Pb3SnTi2O9 (Pmm2) (+3.6% biaxial strain in the (010) plane, other dimensions held) was studied in DFT-PBE (remark: doubtful), where its directionally averaged hole effective mass (harmonic mean) equals 0.817 m_0.